NiPt3 (space group I4/mmm) | r2SCAN | local magnetic moment on Ni: 1.00 μB
MnGaAl2 (space group I4/mmm) | r2SCAN | slope of ln(magnetic moment) vs. ln(volume): 1.37 | bulk modulus B: 85.2 GPa